crystal, symmetry, theory, states at the Fermi level [per eV per atom]
Mg4Pt7Si6, Im-3m, r²SCAN, 0.13
monoclinic BaLa5Se6, "C2/m, no. 12", r²SCAN+rVV10, 0.54